Computed values

MgO, Fe at the Mg position (FeMg), charge 0, spin 2, about C2h symmetry, nucleus: Mg with 6 O at 2.06 to 2.11 Å, 4.21 Å from the atom with the most spin, mean of 4 alike by DD-PBE0 on HSE06 geometries (remark: the isotropic part lacks core polarization) => A<sub>iso</sub>(²⁵Mg) -0.42 MHz, anisotropic ²⁵Mg hyperfine coupling constant b (A∥ = a + 2b) -0.09 MHz